{"formula": "amorphous Si2N2O with surface densities of 1.7 NH2, 3.4 OH and 3.4 NH per nm²", "case": "surface N atom (bonded to 2 H, and to Ru of the adsorbate; 0.7 Å above the adsorbate-free surface's top heavy atom) beside reacted RuO4 (turned into H2NO4Ru (with NH2 from the slab, on Si)), coverage 0.85 per nm²", "xc": "r2SCAN+rVV10", "remark": "one small patch, and a learned potential made the glass; the surface is metastable, as it has a lower form; other products may be lower", "N-H bond length (min) [angstrom]": 1.01, "N-H bond length (max) [angstrom]": 1.02, "substrate–adsorbate bond distance d(N–Ru) [angstrom]": 1.90}